First-principles data

Q: What does PET-OMAD-S (machine-learned potential) give for Zr5NbSi4 (#83)?
A: The lowest optical phonon at the zone centre (negative if imaginary) is 112.7 cm⁻¹.

Task: estimate the MACE-MPA-0 (machine-learned potential) result for TiTa7 (#123) (+1% uniaxial strain parallel to [001]).
Answer: volume 18 Å³/atom

Q: What does HSE give for CsAgAu2Se2 (C2/m) (-1.6% biaxial strain in the (001) plane)?
A: The calculated smallest direct gap is 2.865 eV, the hole mass (harmonic mean over directions) is 0.532 m_e, the energy relative to the unstrained cell is 0.807 meV/atom and the mean in-plane stress, positive in tension is -0.264 GPa.

Task: estimate the HSE result for Ba4Mg4AlGa3 (I4mm) (-1.5% uniaxial strain along [110]).
Answer: calculated band gap 0.0 eV